Within r²SCAN+rVV10//rev-vdW-DF2, the reaction Mo((CH3)3CN)2Cl2(g) + 1/2 CH3OH(g) → Mo(s) + 2 CH3C(CH3)NH(g) + C2H4(g) + 1/2 CO(g) + 2 HCl(g) (remark: this method missed its lab check, putting depositions too far uphill) is found to have an electronic reaction energy ΔEr of 4.34 eV, a Gibbs reaction energy at 200 °C, all gases at 1 bar each of 0.97 eV, a Gibbs reaction energy at 300 °C, all gases at 1 bar each of 0.35 eV and a Gibbs reaction energy at 400 °C, all gases at 1 bar each of -0.26 eV.
Mo(CO)6 adsorbed on a full inhibitor layer of hexafluoroacetylacetone (enol) (bound by Hhfac → C5HO2F6* + ½ H2; 2.0 per nm²), less one molecule per cell, on W(110) (clean surface) (slab cell with a surface area of 1.48 nm²) was studied in transition-state theory on optB88-vdW//r²SCAN+rVV10 (remark: not checked against measurements; with estimated vibrations), where its molecular desorption activation energy from the local Arrhenius slope at 250 °C equals 3.35 eV, its log10 of the first-order rate constant for molecular desorption in s⁻¹ at 150 °C equals -20.4, its log10 of the first-order rate constant for molecular desorption in s⁻¹ at 250 °C equals -12.8 and its log10 of the first-order rate constant for molecular desorption in s⁻¹ at 350 °C equals -7.6.
an N-vacancy defect near the interface of pseudomorphically strained Al0.25Ga0.75N on GaN(0001) (6.0 Å deep in Al0.25Ga0.75N, from interface 1 (Ga-polar (0001) GaN against Al0.25Ga0.75N), coordinated by 1 Al and 3 Ga) was studied in r2SCAN (remark: one site in one model; a metastable level in HSE06; the same calculation in HSE06 missed its lab check), where its thermodynamic charge transition level ε(+3/+2) referenced to the GaN valence band maximum equals 0.16 eV and its thermodynamic charge transition level ε(+2/+1) referenced to the GaN valence band maximum equals 0.00 eV.
Within HSE06 on r²SCAN geometries, an In atom (bonded to 6 O; 3.34 Å from the defect) at an O vacancy (charge +2; the missing O was bonded to 2 In and 1 Ga; nearest metals In at 2.5 Å, Ga at 3.0 Å, In at 3.0 Å, Zn at 3.1 Å and In at 3.3 Å) in a-InGaZnO4 at a low density of 5.53 g/cm³ (remark: such values missed their lab check, which had only other elements; a learned potential made the glass) is found to have a ¹¹⁵In nuclear quadrupole coupling constant (C_Q) of -132 MHz.
The reaction GeCl2(g) + Cl* → GeCl3* (insertion in a surface bond) at a surface Ge atom next to Si on 2×1-reconstructed silicon (001) surface passivated with chlorine (lateral cell size 2.36 nm²) was studied in transition-state theory on RPBE//r²SCAN+rVV10 (remark: not checked against measurements), where its log10 reaction rate (s⁻¹ per free site, from the gas, 1 Torr, 400 °C) equals -9.1, its log10 reaction rate (s⁻¹ per free site, from the gas, 1 Torr, 600 °C) equals -6.7, its log10 reaction rate (s⁻¹ per free site, from the gas, 1 Torr, 800 °C) equals -5.2 and its log10 reaction rate (s⁻¹ per free site, from the gas, 1 Torr, 1000 °C) equals -4.1.
The (C(Si) + C(Si)) complex in β-Si3N4 (q = -4, point group C1, approximately Cs) was studied in r2SCAN (remark: the structure may be metastable in r2SCAN; further local modes may be missing), where its smallest bond length r(C–N) at the defect centre equals 1.189 Å, its bond length r(C–C) in the defect center equals 1.306 Å and its net integrated spin magnetization equals 0 Bohr magnetons.
Within LAK on r²SCAN geometries, an O atom (bonded to 4 In; 2.68 Å from the defect) at an O vacancy holding one H (charge -1; as H on metal; the missing O was bonded to 4 In; nearest metals In at 1.7 Å, In at 1.9 Å, In at 2.2 Å, In at 3.1 Å and In at 3.7 Å) in amorphous oxide with a metal composition of In:Ga:Zn = 10:1:1 (remark: such values missed their lab check; a learned potential made the glass; it may ionize in a larger cell; metals trap two of the electrons, and in HSE06 such forms are almost never as stable as charge +1) is found to have an oxygen-17 quadrupolar coupling C_Q of 1.36 MHz.
Within RPBE on rescaled r²SCAN geometries, C bound to the Al vacancy in NiAl [Pm-3m] (remark: not checked against measurements; the lone vacancy reconstructs, with one Ni atom moved from its own site to a site of Al) is found to have a log₁₀(N_vac/N_host) for a trapped C fraction of 0.5 at T = 100 °C of -15.4, a log₁₀(N_vac/N_host) for a trapped C fraction of 0.5 at T = 400 °C of -8.6 and a log₁₀(N_vac/N_host) for a trapped C fraction of 0.5 at T = 800 °C of -5.4.
wurtzite AlN with Sb on 25% of the cation sites (stress-free, one quasi-random Al36Sb12N48 cell) was studied in HSE06 on r²SCAN+rVV10 geometries (remark: this method missed its lab check), where its calculated Eg (counting any defect levels) equals 1.51 eV.
Within HSE06, Ta on Mg's site in rutile MgF2 [P42/mnm] is found to have a ZPL (h⁺ capture at q = +1) of 5.12 eV, a dFC (hole capture, initial charge state +1) of 1.63 eV, a mean phonon energy ħω for hole capture at q = +1 of 67 meV, a lower bound on the Huang–Rhys factor S for hole capture in charge state +1 of 24.1, a classical hole capture barrier from the configuration coordinate diagram (initial charge +1) of 1.87 eV and a luminescence band maximum for radiative capture of a hole by the defect with charge +1 of 3.49 eV.
Ni2Zn3Ge [Fd-3m] (at the r2SCAN equilibrium geometry) was studied in HSE06 + Boltzmann transport with a constant relaxation time (remark: the same calculation in r2SCAN missed its lab check on Hall coefficients for a constant mean free path), where its ordinary Hall coefficient for ωcτ ≪ 1 at 295 K (RH < 0 for electrons) equals 2.15 ×10⁻¹⁰ m³/C.
Within a mean-field microkinetic model on RPBE//rev-vdW-DF2 (worse than guessing on published processes), thermal ALD of Ru on Ru(0001) from Ru(MeCp)2, then O2, then NH3 (doses: 10 Pa for 2 s then 100 Pa for 10 s then 100 Pa for 10 s, with 5 s purges) (remark: this model missed its lab check; the model has no sink for the precursor's carbon, so any that stays limits growth; no growth of Ru, with solid RuO2 favoured; that may be false, as this functional puts deposition too far uphill) is found to have a net growth per cycle (GPC) of Ru at 100 °C of 0.00 atoms/nm², a net growth per cycle (GPC) of Ru at 200 °C of 0.00 atoms/nm² and a net growth per cycle (GPC) of Ru at 300 °C of -0.0095 atoms/nm².